Simulation summary

Task: estimate the r2SCAN result for RhMn3 in No. 63.
Answer: shear modulus 62 GPa and Young's modulus 158 GPa

Q: What does r2SCAN give for Mo4N3 in No. 44?
A: The shear modulus is 185 GPa and the Young's modulus is 473 GPa.